CuSiO3 (Pmma, No. 51), +1% biaxial strain parallel to (001) by rVV10 (remark: not the ground state) -> highest spin moment of any atom 0.665 μ_B, energy relative to the unstrained structure 1.205 meV per atom, average of the two in-plane principal stresses (tension taken as positive) 1.632 GPa
La2FeAlO6 (I4/m, No. 87), -1.5% biaxial strain parallel to (001) by r2SCAN+rVV10 (remark: not the ground state) -> highest spin moment of any atom 4.019 μ_B, energy relative to the unstrained structure 5.669 meV per atom, average of the two in-plane principal stresses (tension taken as positive) -5.452 GPa
CaMnCr4Se8 (F-43m, No. 216), uniaxial strain ∥ [111]: +1% by HISS -> highest spin moment of any atom 4.613 μ_B, energy relative to the unstrained structure 0.556 meV per atom, uniaxial stress (tension positive) 0.782 GPa
FrIrF6 (R-3) by r2SCAN+rVV10 -> highest spin moment of any atom 1.066 μ_B
Rb2CrF5 (P4/mmm, No. 123) by HSE06 -> highest spin moment of any atom 2.559 μ_B
MoF3 (R-3c, No. 167) by PBE0 (remark: not the ground state) -> highest spin moment of any atom 2.030 μ_B [experimental value: ordered moment 3 μB (rhombohedral VF3 type, for Mo, approximate, neutron diffraction)]
Mg3Sc4Ir (P4/mmm, No. 123) by r2SCAN+rVV10 (remark: doubtful) -> highest spin moment of any atom 0.308 μ_B
Fr2MnI2Cl4 (I4/mmm, No. 139), +1% biaxial strain parallel to (001) by HSE06 -> highest spin moment of any atom 3.734 μ_B, energy relative to the unstrained structure -37.80 meV per atom, average of the two in-plane principal stresses (tension taken as positive) 0.267 GPa
PbSc2RuO6 (R3), +1% biaxial strain in the (0001) plane by r2SCAN+rVV10 -> highest spin moment of any atom 1.278 μ_B, energy relative to the unstrained structure 1.937 meV per atom, average of the two in-plane principal stresses (tension taken as positive) 2.580 GPa
Mn2OSe (I-42d, No. 122), lattice fixed to that of Zn2OSe by HSE06 -> highest spin moment of any atom 4.182 μ_B
VInSbF6 (P3, No. 143), -1% biaxial strain parallel to (0001) by PBEsol+U+SOC -> highest spin moment of any atom 2.721 μ_B, max. abs. orbital moment on a single atom 0.046 μ_B
CuAgCoBr4 (I-4), -1.5% uniaxial strain along [110] by PBEsol -> highest spin moment of any atom 2.280 μ_B, energy relative to the unstrained structure 0.316 meV per atom, uniaxial stress (tension positive) -0.254 GPa